Computed values

α-cristobalite SiO2(101) surface with a single-silanol density of 4.9 nm⁻², (1-ethyl-1,4-cyclohexadiene)(ethylbenzene)ruthenium adsorbed, 1.63 nm² cell by r2SCAN+rVV10 -> shortest distance from the molecule's Ru to the surface's H 2.68 Å, net Bader charge of the adsorbed molecule 0.09 e
a-Al2O3 (7.2 OH/nm²), bis(2,4-dimethylpentadienyl)ruthenium adsorbed, 2.22 nm² cell by r2SCAN+rVV10 (remark: one patch of a glass that a learned potential made; the slab has a lower form) -> shortest distance from the molecule's Ru to the surface's H 2.70 Å, net Bader charge of the adsorbed molecule 0.04 e